Computed values

At the r2SCAN level, LiCdRuF6 (P-31c) shows a valence band effective density of states N_v at 300 K of 1.3e+21 cm^-3, a VB1–VB2 splitting in the spin channel of the VBM of 0.00 eV and a depth of the opposite-spin valence-band top below the VBM of 0.40 eV.
According to r2SCAN, Ni3Cu3In2 (Pmmm) has a formation energy from the elements of -0.04 eV atom⁻¹.
At the r²SCAN+U+rVV10 level, AgFe2Cl6 (C2) shows a depth of the other spin channel's band edge below the valence band maximum of 0.02 eV and an opposite-spin CBM relative to the overall CBM of 1.78 eV.
According to r2SCAN, Pt4Ag3 (Cm) has a D(E_F) of 0.76 per eV per atom.